DFT results

1. Al₃Pt₂Rh (No. 123): DFT-r2SCAN bandwidth of hyperbolic dispersion 0.00 eV, average interband contribution to Im(ε) in the 800–2500 nm range 30
2. ordered CaAu₂Ga₀.₅Al₁.₅ (No. 115): DFT-r2SCAN bandwidth of hyperbolic dispersion 0.00 eV, average interband contribution to Im(ε) in the 800–2500 nm range 48